First-principles data

| Crystal | Space group | Case | Method | Result |
|---|---|---|---|---|
| NiPtAg2O4 | P2/m | +1.5% [010] uniaxial strain | BEEF-vdW | strain energy per atom 1.611 meV atom⁻¹; uniaxial stress (tension positive) 2.655 GPa |
| Hf3PbO8 | Immm | - | r²SCAN | theoretical E_g 1.9 eV |